DFT results

| formula | symmetry | system | method | result |
|---|---|---|---|---|
| orthorhombic SrSn₂Se₃ | Immm | - | hybrid DFT (HSE06) | longest distance from Se to its first shell of neighbours 3.110 Å |
| triclinic V₃Se₄ | P-1 | +1.5% axial strain in the [100] direction | DFT (PBEsol) | longest distance from Se to its first shell of neighbours 2.703 Å; mean transverse strain -0.305 % |
| monoclinic selenium (Se) | C2/c | +1% equibiaxial strain in (001) | r2SCAN+D3(BJ) | longest distance from Se to its first shell of neighbours 2.367 Å; strain normal to the (001) plane -0.740 % |
| Sc5GeSeS4 | C2/m | +2.4% biaxial strain in the (010) plane | DFT (r2SCAN) | longest distance from Se to its first shell of neighbours 2.746 Å; strain normal to the (010) plane -0.730 % |
| monoclinic WMo₂S₂Se₄ | Cm | -3.6% equibiaxial strain in (001) | HSE06+D3 | longest distance from Se to its first shell of neighbours 2.529 Å; strain normal to the (001) plane 2.361 % |
| NbMoWReSe8 | Pmm2 | -0.75% biaxial strain in the (010) plane | r2SCAN+D3(BJ) | longest distance from Se to its first shell of neighbours 2.564 Å; strain normal to the (010) plane 0.190 % |
| orthorhombic Pt₃Se | Cmcm | under an applied pressure of 4 GPa | DFT (r2SCAN) | longest distance from Se to its first shell of neighbours 3.069 Å; change in volume -3.222 % |
| monoclinic Al₂Se₃S₂ | Cm | +1% axial strain in the [010] direction | hybrid DFT (HSE06) | longest distance from Se to its first shell of neighbours 2.826 Å; mean transverse strain -0.343 % |
| monoclinic NaMg₂AlSeS₃ | Cm | +2% equibiaxial strain in (010) | hybrid DFT (HSE06) | longest distance from Se to its first shell of neighbours 2.826 Å; strain normal to the (010) plane -2.067 % |
| Cd3HgSe4 | Pm | -1.2% biaxial strain in the (100) plane | DFT (r2SCAN) | longest distance from Se to its first shell of neighbours 2.672 Å; strain normal to the (100) plane 1.090 % |
| orthorhombic Mg₄SSe₃ | Amm2 | +1.2% equibiaxial strain in (001) | hybrid DFT (HSE06) | longest distance from Se to its first shell of neighbours 2.587 Å; strain normal to the (001) plane -1.688 % |
| monoclinic TiSn₂S₂Te₂Se₂ | C2/m | -2% equibiaxial strain in (100) | r2SCAN+D3(BJ) | longest distance from Se to its first shell of neighbours 2.712 Å; strain normal to the (100) plane 2.179 % |
| monoclinic bismuth diselenide (BiSe₂) | C2/m | +1.5% equibiaxial strain in (001) | r2SCAN+D3(BJ) | longest distance from Se to its first shell of neighbours 2.975 Å; strain normal to the (001) plane -1.076 % |
| alpha-tin monoselenide | - | - | r2SCAN+rVV10 | longest distance from Se to its first shell of neighbours 2.776 Å |
| orthorhombic Pb₂Sn₂SeS₃ | Cmmm | -0.5% axial strain in the [001] direction | DFT (r2SCAN) | longest distance from Se to its first shell of neighbours 3.020 Å; mean transverse strain 0.161 % |
| monoclinic MgIn₂Se₂Te₂ | C2 | -1.2% equibiaxial strain in (001) | hybrid DFT (HSE06) | longest distance from Se to its first shell of neighbours 2.615 Å; strain normal to the (001) plane 0.826 % |
| monoclinic CdZn₄Se₃Te₂ | Cm | +0.8% equibiaxial strain in (001) | hybrid DFT (HSE06) | longest distance from Se to its first shell of neighbours 2.645 Å; strain normal to the (001) plane -0.790 % |
| orthorhombic Zn₇S₃Se₄ | Imm2 | -0.5% equibiaxial strain in (001) | DFT (r2SCAN) | longest distance from Se to its first shell of neighbours 2.445 Å; strain normal to the (001) plane 0.578 % |
| orthorhombic Bi2Se3 | Pnma | -1.5% uniaxial strain along [010] | DFT (r2SCAN) | longest distance from Se to its first shell of neighbours 3.204 Å; mean transverse strain 0.610 % |
| orthorhombic Mg₈SeTe₇ | Fmm2 | - | hybrid DFT (HSE06) | longest distance from Se to its first shell of neighbours 2.614 Å |
| monoclinic V₂Se₃ | C2/m | +0.8% axial strain in the [010] direction | r2SCAN+D3(BJ) | longest distance from Se to its first shell of neighbours 2.562 Å; mean transverse strain -0.162 % |
| orthorhombic Sc₄Sb₃Se | Cmmm | - | DFT (r2SCAN) | longest distance from Se to its first shell of neighbours 2.864 Å |
| BiSb3S2Se2Te2 | Pm | -1.2% uniaxial strain along [100] | HSE06+D3 | longest distance from Se to its first shell of neighbours 3.063 Å; mean transverse strain 0.373 % |
| orthorhombic aluminum selenide (Al₂Se₃) | Pna2₁ | -1.6% axial strain in the [100] direction | DFT (r2SCAN) | longest distance from Se to its first shell of neighbours 3.182 Å; mean transverse strain 0.248 % |
| Cu2CdGeSe2Te2 | C2 | -0.8% biaxial strain in the (010) plane | hybrid DFT (HSE06) | longest distance from Se to its first shell of neighbours 2.680 Å; strain normal to the (010) plane 0.955 % |
| TaSe2 | Fmm2 | +1% biaxial strain in the (010) plane | r2SCAN+D3(BJ) | longest distance from Se to its first shell of neighbours 2.602 Å; strain normal to the (010) plane -0.247 % |
| orthorhombic Al₅Sb₃Se₃ | Pmm2 | +2.4% axial strain in the [010] direction | hybrid DFT (HSE06) | longest distance from Se to its first shell of neighbours 2.513 Å; mean transverse strain -0.513 % |
| monoclinic Pd₂TeSeO₆ | Cm | +2% axial strain in the [010] direction | rVV10 | longest distance from Se to its first shell of neighbours 1.876 Å; mean transverse strain -0.416 % |
| monoclinic HfZr₂TaSe₈ | P2/m | +1.6% axial strain in the [100] direction | r2SCAN+D3(BJ) | longest distance from Se to its first shell of neighbours 2.717 Å; mean transverse strain -0.292 % |
| triclinic GaSe₂ | P1 | +2.4% axial strain in the [100] direction | hybrid DFT (HSE06) | longest distance from Se to its first shell of neighbours 2.518 Å |
| monoclinic molybdenum diselenide (MoSe₂) | P2₁/m | -2.4% equibiaxial strain in (001) | r2SCAN+D3(BJ) | longest distance from Se to its first shell of neighbours 2.608 Å; strain normal to the (001) plane 2.528 % |
| monoclinic Mg₂SnCdSe₄ | C2/m | -0.75% equibiaxial strain in (010) | hybrid DFT (HSE06) | longest distance from Se to its first shell of neighbours 2.958 Å; strain normal to the (010) plane 0.606 % |